Calculated properties

Cd3TeO6 [P21/c], (001) surface
functional: PET-MAD, on structures that it relaxed and DFT didn't
remark: on (001), nearest to Cd and O
barrier to splitting gaseous H2 by a learned potential, which relaxed the structures: 0.04 eV
barrier to splitting adsorbed H2 by a learned potential, which relaxed the structures: 0.23 eV
transition-state energy for splitting H2 by a learned potential, which relaxed the structures: 0.04 eV
energy of H2's fragments side by side by a learned potential, which relaxed the structures: -0.63 eV

ZrGeAs [P4/nmm], (001) facet
functional: PET-MAD (on structures that it relaxed, not DFT)
barrier to splitting gaseous H2 by a learned potential, which relaxed the structures: 0.85 eV
barrier to splitting adsorbed H2 by a learned potential, which relaxed the structures: 0.91 eV

YMg2Si2 [P4/mmm], (111) facet
functional: PET-MAD (on structures that it relaxed, not DFT)
barrier to splitting gaseous H2 by a learned potential, which relaxed the structures: 0.37 eV
barrier to splitting adsorbed H2 by a learned potential, which relaxed the structures: 0.52 eV

Pt5Au [P4/mmm], (001) facet
functional: PET-MAD (on structures that it relaxed, not DFT)
barrier to splitting gaseous H2 by a learned potential, which relaxed the structures: 0.00 eV

PtCdSi [P4/nmm], (101) facet
functional: PET-MAD (on structures that it relaxed, not DFT)
barrier to splitting gaseous H2 by a learned potential, which relaxed the structures: 0.58 eV